{"compound": "Be4Te3Se", "space_group": "P-4m2", "system": "(001) surface, ending in half a plane of Be over Te, Be, Te, Be and Se and, on the other side, ending in half a plane of Be over Te, Be and Se", "method": "r²SCAN", "surface energy γ̄ (mean of top and bottom surfaces) [J/m2]": 0.82, "depth of empty surface states below the conduction band minimum [eV]": 0.46, "mean tensile surface stress averaged over in-plane directions [N/m]": -0.8}
{"compound": "ScAlCO", "space_group": "P6₃mc", "system": "C_O center, at the chemical potential limit most favorable to the defect", "method": "r2SCAN with HSE06 band edges", "remark": "further charges may be stable", "E_f(q = -1, EF = E_VBM) [eV]": 3.77, "E_f(q = -2, EF = E_VBM) [eV]": 4.71}
{"compound": "Ca₅Sb₃", "space_group": "P6₃/mcm", "system": "(10-10) slab, top layer Ca, then Ca and Sb", "method": "r2SCAN+rVV10", "vacuum work function [eV]": 2.60}
{"compound": "ScTiCu4Ga2", "space_group": "P4/mmm", "system": "(100) surface, ending in ScCu2Ga over TiCu2Ga", "method": "r²SCAN", "vacuum work function [eV]": 4.04}
{"compound": "HfO2", "space_group": "Pca21", "system": "Cd on Hf's site", "method": "r2SCAN with HSE06 band edges", "remark": "further charges may be stable", "ZPL of the conduction-band-to-defect transition (initial charge state -1) [eV]": 4.91, "Franck–Condon shift for electron capture at charge -1 [eV]": 1.04, "average phonon energy for electron capture in charge state -1 [meV]": 51, "lower bound on the Huang–Rhys factor S for electron capture in charge state -1": 20.6, "classical electron capture barrier ΔEb (initial charge -1) [eV]": 3.60, "Eem (radiative e⁻ capture, initial charge -1) [eV]": 3.87}
{"compound": "Ca5P8", "space_group": "C2/m", "system": "O on P's site, site 4i at 0.28 0 0.74, in the growth that favours it most", "method": "r2SCAN with HSE06 band edges", "E_f(q = +1, EF = E_VBM) [eV]": 0.25, "E_f(q = -1, EF = E_VBM) [eV]": 2.89}
{"compound": "ordered Ba₀.₅Sr₀.₅TiO₃", "space_group": "I4mm", "system": "Va_O⁰ center, 4b site (0, 0.5, 0.01), under O-rich conditions", "method": "r²SCAN", "defect formation energy without geometry optimisation [eV]": 6.49, "variation of the total magnetic moment [Bohr magnetons]": 0.0}
{"compound": "Zn₀.₉₄₃Pb₀.₀₅₇Se", "space_group": "F-43m", "system": "randomly substituted solid solution", "method": "r²SCAN", "formation enthalpy [eV per atom]": -0.80}
{"compound": "Cd₀.₇₅₈Pb₀.₂₄₂Te", "space_group": "Cm", "system": "randomly substituted solid solution", "method": "r2SCAN+rVV10", "remark": "The cell didn't keep the structure that is given, since its atoms moved up to 1.9 Å from their sites and it was strained by 10%, so its values are those of a distorted form", "mean bond length dav(Cd–Te) [Å]": 2.85, "mean bond length dav(Pb–Te) [Å]": 3.07}
{"compound": "SnO₂", "system": "diffusion of interstitial fluorine, rutile, charge state -1", "method": "RPA+ on r2SCAN's orbitals", "remark": "this method missed its lab check", "Em along [0 0 1] [eV]": 0.08}
{"compound": "Al₂SeO₆", "space_group": "Pnnm", "system": "(100) slab, top layer 2 O, then O, from the bulk band edges", "method": "HSE06", "ionisation energy [eV]": 9.38}
{"compound": "β-Si₃N₄", "system": "Zr_Si center", "method": "PBE0", "(0/-1) charge transition level above the VBM [eV]": 4.87}
{"compound": "EuZnGe", "space_group": "P6₃/mmc", "system": "Va_Eu⁰ center, at the Eu-rich extreme", "method": "r²SCAN", "defect formation enthalpy ΔHf [eV]": 3.37}
{"compound": "AgMg₂AlTe₄", "space_group": "I-42m", "system": "F_Te center", "method": "r2SCAN+rVV10 with HSE06 band edges", "(+1/-1) charge transition level above the VBM [eV]": 1.40, "(+1/-1) charge transition level below the CBM [eV]": 1.27}
{"compound": "ordered TiPtSn₀.₅Si₀.₅", "space_group": "Pm", "system": "Va_Ti center, Wyckoff position 1b at (0.63, 0.5, 0.88), most favourable chemical potential limit for the defect", "method": "r2SCAN with HSE06 band edges", "formation energy (EF = Eg/2) [eV]": 2.03}
{"compound": "SrZn₂F₆", "space_group": "C2/m", "system": "(010) slab, top layer SrZn₂F₆, then SrZn₂F₆", "method": "r²SCAN", "computed forbidden gap width at the crystal surface [eV]": 5.00}